First-principles data

Mg14NiVO16 (P4/mmm); r²SCAN+U; Mg-projected mean phonon frequency 348 cm^-1; Ni-projected mean phonon frequency 230 cm^-1; V-projected mean phonon frequency 295 cm^-1; O-projected mean phonon frequency 448 cm^-1